Calculated properties

formula & system & method & remark & result \\
\hline
aqueous oxidation of the Si-Sb bond of SiH2(OH)-SbH2 (a cluster model of antimony-doped silicon) by ClO⁻ & concerted oxidation with 3 additional explicit waters, etchant concentration 1 mol L⁻¹ & PBE0-D3(BJ)/SMD//B3LYP-D4 & this method missed its lab check; the change with temperature is unreliable; only the oxidant's O transfer was searched, and its Cl transfer may be much faster & log10 of the reaction rate per bond in 1/s from the Eyring equation at 80 °C with 1 M etchant 5.0 \\
H$_{2}$O$_{2}$-mediated Ge–O bond scission in the GeO model cluster Ge(OH)-OGeOH in water without cleavage of the etchant's O–O bond & 1 M etchant, 3 more waters treated explicitly, associative channel & ωB97M-V/C-PCM//B3LYP-D4 & this method missed its lab check; the change with temperature is unreliable & log10 of the reaction rate per bond in 1/s from the Eyring equation at 80 °C with 1 M etchant 5.7 \\
oxidation of the Ge–Si linkage in the SiGe model compound GeH(SiH$_{3}$)$_{2}$–SiH$_{3}$ with AcOOH in H2O & concerted oxidation with 3 additional explicit waters, etchant concentration 1 mol L⁻¹ & LC-ωPBE-D3(BJ)/SMD//B3LYP-D4 & this method missed its lab check; ωB97M-V's barriers for Ge and SiGe are far above those from measured etch rates & log10 of the reaction rate per bond in 1/s from the Eyring equation at 25 °C with 1 M etchant -8.8 \\
aqueous oxidation of the Si-H bond of an edge SiH-H group on an H-capped ten-atom silicon cage modelling the Si(100) face, by H$_{2}$O$_{2}$ with NH$_{3}$ & +3 explicit H2O, [preassociated etchant] = 1 M, stepwise oxidation & PBE0-D3(BJ)/SMD//B3LYP-D4 & this method missed its lab check; the change with temperature is unreliable & log10 of the per-bond transition state theory rate in s⁻¹ at 80 °C with 1 M preformed etchant complex -2.3 \\
aqueous cleavage of the Si-O bond of SiH2(SiH3)-OH (a cluster model of silicon) by acid hydrolysis with H3O⁺ & 1 M etchant, 3 more waters treated explicitly, associative channel & ωB97M-V/C-PCM//B3LYP-D4 & this method missed its lab check; the change with temperature is unreliable; probably too high, as the hydronium must stay beside the bond & log10 of the reaction rate per bond in 1/s from the Eyring equation at 80 °C with 1 M etchant 4.8; log10 of the reaction rate per bond in 1/s from the Eyring equation at 160 °C with 1 M etchant 4.7 \\
Si-O bond breaking by H$_{3}$PO$_{4}$(aq) in SiO$_{2}$ modeled as a Si(OH)F$_{2}$-OSiH$_{3}$ cluster & no additional explicit waters, 1 M etchant, associative pathway & DLPNO-CCSD(T)/CBS//B3LYP-D4 plus ωB97M-V/SMD solvation & this method missed its lab check; the change with temperature is unreliable & log10 of the reaction rate per bond in 1/s from the Eyring equation at 80 °C with 1 M etchant 2.1; log10 of the reaction rate per bond in 1/s from the Eyring equation at 160 °C with 1 M etchant 2.4 \\
Ge-Si bond oxidation in an aqueous medium with ClO⁻ as the oxidant (SiGe represented by a GeH(OH)$_{2}$-SiH$_{3}$ cluster) & 3 extra explicit H2O, [etchant] = 1 M, multistep oxidation pathway & r²SCAN-D4/SMD//B3LYP-D4 & this method missed its lab check; the change with temperature is unreliable; only the oxidant's O transfer was searched, and its Cl transfer may be much faster; ωB97M-V's barriers for Ge and SiGe are far above those from measured etch rates & log10 of the reaction rate per bond in 1/s from the Eyring equation at 80 °C with 1 M etchant 6.9 \\
aqueous etch step in which HF breaks the Si-N bond of SiF$_{2}$-NH in silicon nitride modeled as the ring cluster SiF$_{2}$NH(SiH$_{2}$NH)$_{3}$ & 1 M etchant, 3 more waters treated explicitly, associative channel & r²SCAN-D4/SMD//B3LYP-D4 & this method missed its lab check; the change with temperature is unreliable; ωB97M-V's Si-N barriers are far below those from measured etch rates & log10 of the reaction rate per bond in 1/s from the Eyring equation at 80 °C with 1 M etchant 6.8 \\
H3PO4-mediated Al–O bond scission in the Al2O3 model cluster AlCl2(H2O)-OAl(OH)2(H2O) in water & 3 further explicit waters, etchant at 1 mol/L, a path on which the metal first binds the new group & ωB97M-V/C-PCM//B3LYP-D4 & this method missed its lab check; the change with temperature is unreliable; the metal has fewer neighbors than in many solids, so may react far more easily than its film; the metal may hold too few waters; ωB97M-V's barriers on metals are below measured ones; forms with a further bridge, which can be much lower, were left out & log10 of the reaction rate per bond in 1/s from the Eyring equation at 80 °C with 1 M etchant 5.7; log10 of the reaction rate per bond in 1/s from the Eyring equation at 160 °C with 1 M etchant 6.9 \\
wet chemical oxidation of the Ge-S bond in GeS$_{2}$ (cluster model GeH$_{2}$(OH)-SGeH$_{3}$) by aqueous H$_{2}$O$_{2}$ & 3 extra explicit H2O, [etchant] = 1 M, multistep oxidation pathway & ωB97M-V/C-PCM//B3LYP-D4 & this method missed its lab check; B3LYP-D4 and ωB97M-V disagree, so the saddle may be misplaced; probably too high, as this functional overestimates saddles with a long O-O bond & log10 of the reaction rate per bond in 1/s from the Eyring equation at 25 °C with 1 M etchant -14.3 \\
Ge-Si bond oxidation in an aqueous medium with HO$_{2}$⁻ as the oxidant (SiGe represented by a GeH(GeH$_{3}$)$_{2}$-SiH$_{3}$ cluster) & 3 extra explicit H2O, [etchant] = 1 M, multistep oxidation pathway & r²SCAN-D4/SMD//B3LYP-D4 & this method missed its lab check; the change with temperature is unreliable; ωB97M-V's barriers for Ge and SiGe are far above those from measured etch rates & log10 of the reaction rate per bond in 1/s from the Eyring equation at 80 °C with 1 M etchant 6.7 \\
aqueous-phase hydrolysis of the Si-C linkage by H$_{3}$O⁺ in the Si(OH)$_{3}$-CH$_{3}$ cluster representing a low-κ organosilicate dielectric & 1 further explicit water, etchant at 1 mol/L, dissociative path & r²SCAN-D4/SMD//B3LYP-D4 & this method missed its lab check; the change with temperature is unreliable; with so few waters the barrier may be far off & log10 of the reaction rate per bond in 1/s from the Eyring equation at 80 °C with 1 M etchant -10.1; log10 of the reaction rate per bond in 1/s from the Eyring equation at 160 °C with 1 M etchant -7.2 \\
Ge(SiH$_{3}$)$_{3}$-SiH$_{3}$ + HF$_{2}$⁻ + NH$_{4}$⁺ reaction (aqueous, Ge-Si cleavage, SiGe cluster model) & explicit solvation by 3 extra waters, 1 molar etchant in preassociated form, direct channel, not via an adduct & PBE0-D3(BJ)/SMD//B3LYP-D4 & this method missed its lab check; the change with temperature is unreliable; ωB97M-V's barriers for Ge and SiGe are far above those from measured etch rates & log10 of the per-bond transition state theory rate in s⁻¹ at 80 °C with 1 M preformed etchant complex -16.8 \\
acid hydrolysis of the In–As bond in the InAs cluster model In(OH)$_{2}$(H$_{2}$O)-AsH$_{2}$ by aqueous H$_{3}$O⁺ & explicit solvation by 4 extra waters, 1 molar etchant, hydrolytic mechanism & PBE0-D3(BJ)/SMD//B3LYP-D4 & this method missed its lab check; the change with temperature is unreliable; the metal has fewer neighbors than in many solids, so may react far more easily than its film; the metal may hold too few waters; ωB97M-V's barriers on metals are below measured ones & log10 of the reaction rate per bond in 1/s from the Eyring equation at 80 °C with 1 M etchant 0.3; log10 of the reaction rate per bond in 1/s from the Eyring equation at 160 °C with 1 M etchant 2.7 \\
aqueous cleavage of the Ge-Si bond of GeH-Si at a corner of a ten-atom cage cut from silicon and capped with H, as on a (111) face, with Si elsewhere (a cluster model of SiGe) by OH⁻ & extra explicit H2O: 3, etchant: 1 mol/L, pathway: direct, no adduct & ωB97M-V/C-PCM//B3LYP-D4 & this method missed its lab check; the change with temperature is unreliable; ωB97M-V's barriers for Ge and SiGe are far above those from measured etch rates & log10 of the reaction rate per bond in 1/s from the Eyring equation at 80 °C with 1 M etchant -7.6 \\
Si(OH)$_{3}$-NHSiH$_{3}$ + H2O reaction in aqueous solution (Si–N cleavage, silicon nitride cluster model) & no further explicit waters, etchant at 1 mol/L, direct path with no adduct & ωB97M-V/C-PCM//B3LYP-D4 & this method missed its lab check; the change with temperature is unreliable; ωB97M-V's Si-N barriers are far below those from measured etch rates & log10(k$_{Eyring}$/s⁻¹) per bond at 80 °C in pure water -8.5; log10(k$_{Eyring}$/s⁻¹) per bond at 160 °C in pure water -5.3 \\
Zr-O bond breaking by H$_{2}$SO$_{4}$(aq) in ZrO$_{2}$ modeled as a Zr(OH)$_{3}$-OZr(OH)$_{3}$ cluster & pathway with the new ligand coordinating to the metal first, 3 additional explicit waters, preformed etchant complex at 1 mol/L & ωB97M-V/C-PCM//B3LYP-D4 & this method missed its lab check; the change with temperature is unreliable; the metal has fewer neighbors than in many solids, so may react far more easily than its film; the metal may hold too few waters; ωB97M-V's barriers on metals are below measured ones; forms with a further bridge, which can be much lower, were left out & log10 of the per-bond transition state theory rate in s⁻¹ at 80 °C with 1 M preformed etchant complex 2.7; log10 of the per-bond transition state theory rate in s⁻¹ at 160 °C with 1 M preformed etchant complex 4.7 \\
aqueous cleavage of the Si-O bond of Si(OH)3-OAs(OH)2 (a cluster model of arsenic-doped oxide) by HF2⁻ with NH4⁺ & 3 extra explicit H2O, [preassociated etchant] = 1 M, associative mechanism & PBE0-D3(BJ)/SMD//B3LYP-D4 & this method missed its lab check; the change with temperature is unreliable & log10 of the per-bond transition state theory rate in s⁻¹ at 80 °C with 1 M preformed etchant complex 4.7 \\
wet chemical oxidation of the Si-Ge bond in SiGe (cluster model SiH$_{2}$(GeH$_{3}$)-GeH$_{3}$) by aqueous H$_{2}$O$_{2}$ & [etchant] = 1 mol/L, no additional explicit waters, single-step oxidation & DLPNO-CCSD(T)/CBS//B3LYP-D4 plus ωB97M-V/SMD solvation & this method missed its lab check; the change with temperature is unreliable; another saddle is lower in this method; ωB97M-V's barriers for Ge and SiGe are far above those from measured etch rates & log10 of the reaction rate per bond in 1/s from the Eyring equation at 80 °C with 1 M etchant -14.0 \\
cleavage of the Si–Si bond in the Si cluster model SiF$_{3}$-SiH(SiH$_{3}$)$_{2}$ by aqueous OH⁻ & 1 M etchant, 3 more waters treated explicitly, associative channel & r²SCAN-D4/SMD//B3LYP-D4 & this method missed its lab check; the change with temperature is unreliable & log10 of the reaction rate per bond in 1/s from the Eyring equation at 80 °C with 1 M etchant 5.5 \\
reaction of the OH⁻ anion with Si(OSiH$_{3}$)F$_{2}$–OSiH$_{3}$ (model compound for SiO$_{2}$) that cleaves the Si–O linkage in water & no additional explicit waters, 1 M etchant, associative pathway & DLPNO-CCSD(T)/CBS//B3LYP-D4 plus ωB97M-V/SMD solvation & this method missed its lab check; the change with temperature is unreliable; with so few waters the barrier may be far off & log10 of the reaction rate per bond in 1/s from the Eyring equation at 80 °C with 1 M etchant 2.5 \\
aqueous germanium–germanium bond oxidation in the GeH$_{2}$(GeH$_{3}$)–GeH$_{3}$ cluster model of Ge with HO$_{2}$⁻ as the oxidant & [etchant] = 1 mol/L, no additional explicit waters, single-step oxidation & r²SCAN-D4/SMD//B3LYP-D4 & this method missed its lab check; the change with temperature is unreliable; with so few waters the barrier may be far off; ωB97M-V's barriers for Ge and SiGe are far above those from measured etch rates & log10 of the reaction rate per bond in 1/s from the Eyring equation at 80 °C with 1 M etchant 5.2 \\
cleavage of the Ti–O bond of the titanium silicate cluster model Ti(OH)$_{3}$-OSi(OH)$_{3}$ by OH⁻ in water & explicit solvation by 3 extra waters, 1 molar etchant, hydrolytic mechanism & PBE0-D3(BJ)/SMD//B3LYP-D4 & this method missed its lab check; the change with temperature is unreliable; the vibrations don't confirm a saddle; the metal has fewer neighbors than in many solids, so may react far more easily than its film; the metal may hold too few waters; ωB97M-V's barriers on metals are below measured ones; forms with a further bridge, which can be much lower, were left out & log10 of the reaction rate per bond in 1/s from the Eyring equation at 80 °C with 1 M etchant 7.1 \\
Si-O bond cleavage in Si(OH)$_{3}$-OH by H$_{3}$PO$_{4}$ in aqueous solution & no additional explicit waters, 1 M etchant, associative pathway & r²SCAN-D4/SMD//B3LYP-D4 & this method missed its lab check; the change with temperature is unreliable & log10 of the reaction rate per bond in 1/s from the Eyring equation at 80 °C with 1 M etchant 3.7; log10 of the reaction rate per bond in 1/s from the Eyring equation at 160 °C with 1 M etchant 3.7 \\
Si(OH)F$_{2}$–OSiH$_{3}$ + H2O (aqueous Si–O cleavage, SiO$_{2}$ cluster model) & no additional explicit waters, 1 M etchant, associative pathway & ωB97M-V/C-PCM//B3LYP-D4 & this method missed its lab check; the change with temperature is unreliable & log10(k$_{Eyring}$/s⁻¹) per bond at 80 °C in pure water -5.9; log10(k$_{Eyring}$/s⁻¹) per bond at 160 °C in pure water -3.4 \\
NH$_{3}$-promoted Si–C hydrolysis in water of Si(OH)F$_{2}$-CH$_{3}$ (a cluster model of low-k organosilicate glass) & 1 M etchant, 3 more waters treated explicitly, associative channel & PBE0-D3(BJ)/SMD//B3LYP-D4 & this method missed its lab check; the change with temperature is unreliable & log10 of the reaction rate per bond in 1/s from the Eyring equation at 80 °C with 1 M etchant -10.0 \\
HF$_{2}$⁻-induced splitting of the Si–N bond of the water-solvated silicon nitride cluster SiF$_{3}$-N(SiH$_{3}$)$_{2}$ & no additional explicit waters, 1 M etchant, associative pathway & r²SCAN-D4/SMD//B3LYP-D4 & this method missed its lab check; the change with temperature is unreliable; with so few waters the barrier may be far off; ωB97M-V's Si-N barriers are far below those from measured etch rates & log10 of the reaction rate per bond in 1/s from the Eyring equation at 80 °C with 1 M etchant 6.3 \\
aqueous cleavage of the Si-N bond of Si(OSi(OH)3)(OH)2-NHSiH3 (a cluster model of nitride with silica on it) by two HF & 3 extra explicit H2O, [preassociated etchant] = 1 M, associative mechanism & PBE0-D3(BJ)/SMD//B3LYP-D4 & this method missed its lab check; the change with temperature is unreliable; ωB97M-V's Si-N barriers are far below those from measured etch rates & log10 of the per-bond transition state theory rate in s⁻¹ at 80 °C with 1 M preformed etchant complex 6.3 \\
cleavage of the Si–Si bond in the Si cluster model Si(SiH$_{3}$)F$_{2}$-SiH$_{3}$ by aqueous HF$_{2}$⁻ & no additional explicit waters, 1 M etchant, associative pathway & LC-ωPBE-D3(BJ)/SMD//B3LYP-D4 & this method missed its lab check; the change with temperature is unreliable; with so few waters the barrier may be far off & log10 of the reaction rate per bond in 1/s from the Eyring equation at 80 °C with 1 M etchant 1.9 \\